| Crystal | Space group | Case | Method | Lowest zone-centre optic mode frequency (negative when imaginary) [1/cm] |
|---|---|---|---|---|
| K2NiO2 | I4/mmm | under biaxial strain of -3.6% in the (001) plane, other dimensions fixed | PBEsol | 88.63 |